Q: What does PBEsol give for Li2Bi2SeS [Pm]?
A: The energy of mixing ΔE_mix (reference states: LiBiS and LiBiSe, both in space group P21/m) is 0.751 meV atom⁻¹.

Q: What does r2SCAN give for Bi4Li4SeS3 [Cm, no. 8]?
A: The energy of mixing ΔE_mix (reference states: LiBiS and LiBiSe, both in space group P21/m) is 0.658 meV atom⁻¹.